- In-Ga-Zn oxide (amorphous, 3:1:1 metal atomic ratio), O atom (bonded to 3 In and 1 Ga; 2.86 Å from the defect) at an O vacancy holding one H (charge +1; as H on metal; the missing O was bonded to 3 In; nearest metals In at 2.1 Å, In at 2.1 Å, In at 2.1 Å, Ga at 3.5 Å and In at 3.8 Å): r2SCAN (remark: such values missed their lab check; a learned potential made the glass) ¹⁷O quadrupolar coupling constant C_Q -2.99 MHz, EFG asymmetry parameter η 0.39
- gas-phase reaction WF6 + Si(OH)2(OSiH3)2 → W(OSi(OH)(OSiH3)2)F5 + HF, second reactant: a molecular model of a geminal silanol; surface modeled: silica: ωB97M-V//ωB97X-D3(BJ) Eckart tunneling correction factor for the highest transition state at 100 °C 1.1, Eckart tunneling correction factor for the highest transition state at 200 °C 1.1, Eckart tunneling correction factor for the highest transition state at 300 °C 1, Eckart tunneling correction factor for the highest transition state at 400 °C 1
- pristine Mo(110) compared with an amorphous Si<sub>3</sub>N<sub>4</sub> surface carrying 4.3 NH<sub>2</sub> and 4.3 NH groups per nm², initial uptake of tetrakis(dimethylamido)molybdenum after the inhibitor acetic acid (100 Pa; a full layer wherever it stays), p<sub>precursor</sub> = 10 Pa: transition-state theory on rev-vdW-DF2//r2SCAN+rVV10 (no better than guessing on published processes) (remark: this method missed its lab check on sticking probabilities; first steps on ideal surfaces, not a film's selectivity; one patch of a glass that a learned potential made; the reference surface relaxed to a lower form; the slab has a lower form; this approach missed its lab check on selectivity; uptake on Si3N4 may be too low) log10 of the Mo(110)/Si<sub>3</sub>N<sub>4</sub> uptake rate ratio at 150 °C 12.5
- amorphous InGaZnO<sub>4</sub> with a low mass density of 4.75 g cm⁻³, O atom (neighbours Ga at 1.85 Å (which has 4 O), In at 2.13 Å (5 O), In at 2.14 Å (5 O)), undefected host, quenched structure no. 1: r2SCAN (remark: not checked against measurements; a learned potential made the glass) initial-state contribution to the O 1s binding energy shift from the average over O atoms in the defect-free film -0.01 eV
- RuAl(110) (clean surface), P atom (bonded to 3 Cl, and to Ru of the surface) of intact adsorbed PCl3, areal coverage of 1.00 per square nanometer: r2SCAN on r2SCAN+rVV10 geometries (remark: at best metastable, as a reacted form is lower) Bader atomic charge q(P) in the electronic ground state 1.27 e, P Bader charge (core-hole state, incl. hole charge) 0.48 e, ΔN<sub>Bader</sub> of the adsorbate (core-hole state minus ground state, overestimates charge transfer) 1.14
- aqueous-phase conversion of [Bi(H<sub>2</sub>O)<sub>8</sub>]³⁺ to [Bi(C<sub>6</sub>H<sub>4</sub>O<sub>2</sub>)(H<sub>2</sub>O)<sub>3</sub>]⁺ by uptake of C<sub>6</sub>H<sub>4</sub>O<sub>2</sub>²⁻ and loss of 5 H<sub>2</sub>O, ligand, in any protonation state: catecholate: ωB97M-V/SMD//B3LYP-D4 with no outer waters (remark: this method missed its lab check; the method's mean absolute error on like measurements is 8.1 log units) log K for binding at 25 °C 43.4, ΔG° of reaction at 25 °C -247.6 kJ mol⁻¹
- m-HfO<sub>2</sub>, Ru interstitial defect, charge +3, spin 1/2, about Ci symmetry, nucleus: Hf with 7 O at 2.03 to 2.22 Å, 3.0 Å from the atom with the most spin, mean of 2 alike: HSE06 (remark: hardly checked against measurements for such a metal; the isotropic part lacks core polarization) isotropic hyperfine coupling constant of ¹⁷⁷Hf 7.14 MHz, ¹⁷⁷Hf anisotropic hyperfine parameter b (A∥ = a + 2b) 0.39 MHz
- the gas-phase ion-pair formation e⁻ + SiCl2(PMe3) → SiCl2⁻ + PMe3⁺ + e⁻: B2GP-PLYP-D3(BJ)//ωB97X-D3(BJ) (remark: not checked against measurements) thermodynamic energy threshold E<sub>thr</sub> at 0 K 7.69 eV
- CH<sub>2</sub>C(C)CH adsorbate on Ru(10-15): RPBE//rev-vdW-DF2 (remark: the same calculation in rev-vdW-DF2 missed its lab check) formation energy with CH<sub>4</sub>(g) and H<sub>2</sub>(g) as reference states 4.81 eV
- bare (110) face of tungsten, reaction Hf(NMe2)4 → Hf(NMe2)3* + NMe2* (Hf(NMe2)4 = tetrakis(dimethylamido)hafnium) at a full inhibitor layer of pyrrole (bound by pyrrole → C4H4N* + ½ H2; 4.7 per nm²), less one molecule per cell,, supercell area of 1.48 nm²: r2SCAN+rVV10 reacting Hf···N separation at the transition state 2.96 Å, reacting N···W separation at the transition state 2.29 Å
- H<sub>2</sub>O* → OH* + H* on Mo(321): RPBE//rev-vdW-DF2 (remark: not checked against measurements) ΔE<sub>rxn</sub> (species adsorbed separately) -1.67 eV
- amorphous In-Ga-Zn oxide (In:Ga:Zn = 2:1:1), In atom (neighbours O at 2.08, 2.10, 2.20, 2.20, 2.22 and 2.35 Å; nearest metal Ga at 3.05 Å; 2.58 Å from the defect) at interstitial H (charge +1; as a hydroxyl; nearest metals Zn at 2.3 Å, In at 2.6 Å, In at 2.7 Å, In at 2.9 Å and In at 2.9 Å): r2SCAN (remark: not checked against measurements; a learned potential made the glass; without the cell's charged background, about 0.2 eV higher per unit of positive charge; with the core hole its sign may differ) initial-state contribution to the In 1s binding energy shift from the average over In atoms in the defect-free film 0.07 eV, initial-state contribution to the In 1s binding energy shift, referenced to the same atom with no defect present 0.35 eV
- reaction SiCl3N(CH3)2* → N(CH3)2* + SiCl3* on Si/Ti-terminated C54-TiSi2(131) (axes a < b < c): RPBE//rev-vdW-DF2 (remark: only an estimate, as no saddle converged; further bonds break past the saddle) E<sub>TS</sub> relative to the gas-phase reactant 1.03 eV
- parallel-plate capacitor of wurtzite-type Al<sub>0.67</sub>Sc<sub>0.33</sub>N(0001) with both Al(111) plates grounded, 8 cation planes thick, ordered alloy with zigzag chains of the rarer cation, fcc Al strained to fit the film, abrupt single-domain model, with 1/3 O added for each outermost cation at its top interface, polarized toward the top interface: RPBE on r2SCAN+rVV10 geometries (remark: the same calculation in HSE06 missed its lab check; an electrode reconstructed) electron barrier height for polarization directed away from the interface 0.78 eV, φ<sub>Bn</sub> at the interface where P points from the film into the electrode 0.67 eV, φ<sub>Bp</sub> at the interface where P points from the electrode into the film 2.17 eV, Φ<sub>p</sub> (P pointing toward the interface) 2.28 eV
- gaseous H2SO4, name: sulfuric acid: binary-encounter-Bethe (BEB) theory on Hartree-Fock orbitals with an ωB97M-V threshold maximum total ionisation cross section by electron impact 7.80 Å²
- In-Ga-Zn oxide (amorphous, 4:2:3 metal atomic ratio), O atom (bonded to 1 In and 3 Zn at 1.99 to 2.11 Å), undefected host, quenched structure no. 6: LAK on r2SCAN geometries (remark: such values missed their lab check; a learned potential made the glass) ¹⁷O quadrupolar coupling constant C_Q 1.49 MHz
- pair of neutral Tc and Cs atoms in vacuum, state: lowest found, energy reference: free atoms: scalar-relativistic MP2 (remark: not checked against measurements) V(r = 1.4 Å) 50.98 eV, V(r = 1.5 Å) 33.37 eV, V(r = 1.6 Å) 21.42 eV, V(r = 1.8 Å) 8.079 eV, V(r = 2 Å) 2.924 eV, V(r = 2.2 Å) 1.226 eV
- In-Ga-Zn oxide (amorphous, 2:1:2 metal atomic ratio), O atom (neighbours Zn at 1.95 Å (which has 4 O), In at 2.17 Å (5 O), In at 2.23 Å (6 O), In at 2.23 Å (4 O); 3.13 Å from the defect) at an O vacancy holding one H (charge 0; as H on metal; the missing O was bonded to 2 In and 1 Zn; nearest metals Zn at 1.8 Å, In at 2.1 Å, In at 2.4 Å, Zn at 2.9 Å and Ga at 3.6 Å): r2SCAN (remark: not checked against measurements; a learned potential made the glass; this form is never the stable one in HSE06) one-third of the trace of the ¹⁷O hyperfine tensor -44.2 MHz, oxygen-17 principal hyperfine parameter A of smallest magnitude -32.3 MHz, ¹⁷O hyperfine tensor eigenvalue of second-largest magnitude -32.4 MHz, oxygen-17 principal hyperfine parameter A of largest magnitude -67.8 MHz
- regular Ga–O bond near the interface between amorphous InGaZnO<sub>4</sub> and amorphous Al<sub>2</sub>O<sub>3</sub> on top of it, 2.3 Å into the amorphous InGaZnO4 from interface 1, total charge 0, reaction: among the atoms of Ga-O + H2, a step that breaks Ga-O, In-O, In-O, In-O, Zn-O, Zn-O, Zn-O, O-Al and H-H and forms In-O, In-O, Zn-O, Zn-H, Zn-O, O-H and O-Al: HISS (remark: one path at one site in one model; may include a change elsewhere in the stack; not checked against measurements) energy of the final state relative to the initial state 0.39 eV
- SiH<sub>4</sub> adsorbed on α-cristobalite SiO<sub>2</sub>(101) with 4.9 NH<sub>2</sub> per nm², non-dissociative adsorption, θ = 0.61 nm⁻²: rev-vdW-DF2//r2SCAN+rVV10 (remark: not checked against measurements; the surface is metastable, as it has a lower form) adsorption energy, defined as E(adsorbate/surface) − E(surface) − E(free adsorbate) -0.20 eV
- zinc- and titanium-codoped wurtzite AlN, with 8.33% and 8.33% of cation sites occupied, respectively, (0001) monodomain film, in-plane biaxial strain +3%, a single quasi-random Al<sub>40</sub>Zn<sub>4</sub>Ti<sub>4</sub>N<sub>48</sub> configuration: r2SCAN+rVV10 electronic (clamped-ion) part of the piezoelectric coefficient e33 -0.39 C/m², e33, ionic part 2.92 C/m², frozen-ion elastic constant C33 392 GPa
- the aqueous cleavage of the Ge-Ge bond of Ge(GeH3)(OH)2-GeH3 (a cluster model of germanium) by HF2⁻ with NH4⁺, 3 further explicit waters, etchant at 1 mol/L, its parts already together, direct path with no adduct: ωB97M-V/C-PCM//B3LYP-D4 (remark: this method missed its lab check; the change with temperature is unreliable; ωB97M-V's barriers for Ge and SiGe are far above those from measured etch rates) log10 of the pseudo-first-order Eyring rate constant per bond in s⁻¹ at 80 °C and 1 mol/L preassociated etchant -7.8
- the gas-phase reaction Al(C2H5)2(CH3) → AlH(C2H5)(CH3) + C2H4: ωB97M-V//PBE0-D3(BJ) (remark: this method missed its lab check) ΔH<sub>rxn</sub> at 298 K 120.5 kJ mol⁻¹
- an isolated pair of neutral H and B atoms, lowest electronic state found, spin-unrestricted: scalar-relativistic r2SCAN net unpaired electron count at an internuclear distance of 0.25 Å 0.00, net unpaired electron count at an internuclear distance of 0.3 Å 0.00, net unpaired electron count at an internuclear distance of 0.35 Å 0.00, net unpaired electron count at an internuclear distance of 0.4 Å 0.00, net unpaired electron count at an internuclear distance of 0.45 Å 0.00, net unpaired electron count at an internuclear distance of 0.5 Å 0.00
- beta-Si<sub>3</sub>N<sub>4</sub>, Si-site C adjacent to N-site O, charge -1, on the N site with 3 Si at 1.73 to 1.74 Å, atom: O with 2 Si at 1.63 to 1.64 Å, part of the defect: HSE06 ΔSCF on r2SCAN geometries (remark: such values missed their lab check) O 1s core-level binding energy shift relative to substitutional O on the N site in charge state +1 -2.56 eV
- LaLuO<sub>3</sub> with the perovskite structure, (001)-oriented film under +2% biaxial strain, space group P21/m, pseudocubic setting with a ≤ b: PBEsol on r2SCAN+rVV10 geometries (remark: this method missed its lab check) electronic contribution to the permittivity along a 4.70, ε<sub>∞</sub> (E ∥ b) 4.51, high-frequency dielectric constant along c 4.67
- Ge-I, substitutional Mo impurity, M<sub>tot</sub> = 2 μ_B at q = 0, M<sub>tot</sub> = 1 μ_B at q = -1: HISS (remark: the spin is unsure; such values missed their lab check) emission FWHM at 0 K for hole capture in charge state -1 0.09 eV
- formation of neutral [Ba(HO<sub>2</sub>)(OH)(H<sub>2</sub>O)<sub>6</sub>] plus H<sub>2</sub>O and H⁺ from the [Ba(HO<sub>2</sub>)(H<sub>2</sub>O)<sub>8</sub>]⁺ cation in water, ligand, in any protonation state: peroxide: ωB97M-V/C-PCM//B3LYP-D4 with no outer waters and a literature proton hydration energy (remark: the same calculation in ωB97M-V/SMD missed its lab check) dissociation constant (pKa, 25 °C) 16.2
- Zn+Ti co-substituted GaN in the zinc blende structure (cation site fractions: Zn 4.17%, Ti 4.17%), fully relaxed Ga<sub>44</sub>Zn<sub>2</sub>Ti<sub>2</sub>N<sub>48</sub> supercell, one special quasi-random structure: r2SCAN+rVV10 (remark: not checked against measurements) a lattice parameter 4.498 Å
- the gas-phase dissociation Sr(C5Me5) → Sr + C5Me5: r2SCAN-D4//ωB97X-D3(BJ) (remark: not checked against measurements) BDE at 0 K 2.76 eV
- freestanding anatase (I41/amd) TiO<sub>2</sub> (101) slab with 4 cation layers, double-sided adsorption, 1 H<sub>2</sub>O per side per (2×1) cell of 39 Å²: r2SCAN+rVV10 (remark: not checked against measurements) surface stress component parallel to the 7.55 Å lattice vector (positive = tensile) 2.68 N/m, surface stress τ transverse to the 7.55 Å unit-cell edge (τ > 0 tensile) 2.04 N/m, unsigned shear surface stress along the cell's 7.55 Å side 0.01 N/m
- formation of Mo(OH)ClF<sub>4</sub> from MoOF<sub>4</sub> and HCl via gas-phase addition: ωB97M-V//ωB97X-D3(BJ) (remark: not checked against measurements) singlet TS enthalpy relative to isolated reactants (T = 298 K) 114.6 kJ mol⁻¹